DFT results

crystal, symmetry, method, remark, result
Ta2MnSi3, P63/mmc, r2SCAN, -, mean Mn spin moment together with the spin it induces in its surroundings 1.04 Bohr magnetons
RbTl2TmI6, R3, HSE06, 4f levels left out, calculated band gap 4.01 eV
Sn₅Zn₂La₅, "C2/m, #12", r2SCAN, -, 5d orbital population per La atom (occupied states) 2.2; La 5d-band center vs. E_F (occupied states) -1.81 eV; 4f orbital population per La atom (occupied states) 0.1; La 4f-band center vs. E_F (occupied states) -1.25 eV; 3d orbital population per Zn atom (occupied states) 9.9; Zn 3d-band center vs. E_F (occupied states) -7.53 eV
Rh₂PtTe₂, "Ibam, #72", r2SCAN, -, "plasma energy 2.86 eV; v_F,rms 4.40 ×10⁵ m/s; product of resistivity and mean free path 28.7 ×10⁻¹⁶ Ω m²; smallest principal plasma frequency 2.63 eV; Drude plasma energy (maximum over directions) 3.01 eV; resistivity × MFP along the best axis 24.8 ×10⁻¹⁶ Ω m²"
YCo6Zn6, Immm, r2SCAN, -, EFG V_zz (Y) -3.04 ×10²¹ V/m²; asymmetry parameter of the electric field gradient at Y 0.86
C18H26Mo4N6O14, P-1, r²SCAN + SOC, -, valence-band spin splitting 0.00 meV; valence-band spin-splitting coefficient α 0.00 eV Å; conduction-band spin splitting 0.00 meV; conduction band spin splitting parameter α_c 0.00 eV Å
SnMn₃Li₄O₈, "C2/m, #12", r²SCAN+U, -, net magnetic moment μ 0.00 μB/atom
Ag₄La₃Si₂, "C2/m, #12", r2SCAN, -, N(E_F) 0.29 per eV per atom
Pd₆Mg₅Si, "Cmmm, #65", r2SCAN, -, G 31.6 GPa; Young's modulus 86.6 GPa; Poisson ratio 0.37; density 7.13 g/cm^3; bulk modulus under hydrostatic loading 110 GPa; universal elastic anisotropy index 4.6
NaMgScBr6, P-31c, r²SCAN+rVV10, -, energy offset between the first and second valence bands 0.01 eV
berlinite (AlPO₄), -, r2SCAN, -, average Bader volume per Al atom 3.5 Å³; average Bader volume per P atom 2.6 Å³; average Bader volume per O atom 17.9 Å³
Zr2TiAu, P42/mmc, r2SCAN, -, Ti quadrupolar coupling constant C_Q (absolute value) 1.38 MHz; highest pure quadrupole resonance frequency of titanium 0.295 MHz
AgAu2Zn, Immm, r2SCAN, -, 4d orbital population per Ag atom (occupied states) 9.9; Ag 4d-band center vs. E_F (occupied states) -4.92 eV; 5d orbital population per Au atom (occupied states) 9.8; Au 5d-band center vs. E_F (occupied states) -4.74 eV; 3d orbital population per Zn atom (occupied states) 10; Zn 3d-band center vs. E_F (occupied states) -7.78 eV
AlGaMgO₄, "P4₁22, #91", r²SCAN + SOC, -, r2SCAN band gap with spin-orbit coupling 4.89 eV
PdZnAl4, I41/amd, r2SCAN, "metallic, and in good metals electrons carry most of the heat", Pugh's ductility index (B/G) 2.06; speed of longitudinal sound waves 6.05 km s⁻¹; transverse wave speed c_T 3.29 km s⁻¹; Debye velocity 3.67 km s⁻¹; Θ_D 424 K; minimum phonon thermal conductivity 1.1 W/(m·K)
RbBaAsSe4, P21/m, HSE06, -, calculated smallest direct gap 1.79 eV; calculated band gap with SOC 1.79 eV
PtYAs, "P6₃/mmc, #194", r2SCAN, -, worst-axis ρ_0λ 42.3 ×10⁻¹⁶ Ω m²
Al₅Co₄Nb, "P4/mmm, #123", r2SCAN, "metallic, and in good metals electrons carry most of the heat", carrier thermal conductivity at room temperature according to the Wiedemann–Franz law 69 W/(m·K); Pugh's ductility index (B/G) 1.50; speed of longitudinal sound waves 7.25 km s⁻¹; transverse wave speed c_T 4.30 km s⁻¹; Debye velocity 4.77 km s⁻¹; Θ_D 613 K; minimum phonon thermal conductivity 1.6 W/(m·K)
Rh₄ZrSr₂Sb₃, "P4̄m2, #115", r2SCAN, -, imaginary part of the interband dielectric function at 0.5 eV 54; imaginary part of the interband dielectric function at 0.75 eV 25; imaginary part of the interband dielectric function at 1 eV 23; imaginary part of the interband dielectric function at 1.25 eV 18; imaginary part of the interband dielectric function at 1.5 eV 14; imaginary part of the interband dielectric function at 2 eV 11
Ga₃PtCa₂, "Cm, #8", r2SCAN, -, 3d-projected local density of states at the Fermi level per eV per calcium atom 0.27; 5d-projected local density of states at the Fermi level per eV per platinum atom 0.19; 4s-projected local density of states at the Fermi level per eV per gallium atom 0.036; 4p-projected local density of states at the Fermi level per eV per gallium atom 0.29
C₅H₁₀CuO₆, "P2₁, #4", r²SCAN+rVV10, -, net magnetic moment μ 0.05 μB/atom
KH5, Imm2, r²SCAN shifted to the HSE06 gap, -, index of refraction for a-polarized light (589 nm) 1.66; refractive index for 589 nm light polarised parallel to the b-axis 1.52; refractive index n in the crystallographic c direction at λ = 589 nm 1.71
YAl3Cl12, P3112, r²SCAN+rVV10, -, DOS effective mass m_d* of the conduction band 14 mₑ; effective density of states in the conduction band at room temperature 1.3e+21 cm⁻³; energy offset of the second conduction band from the first 0.00 eV; valence-band hole effective mass 42 mₑ; valence band DOS mass 14 mₑ; valence band effective density of states N_v at room temperature 1.3e+21 cm⁻³
Co₄Fe₃Mn, "Im3̄m, #229", r2SCAN, -, spectral position of the reflectivity minimum 530 nm; dip reflectivity R_dip 51 %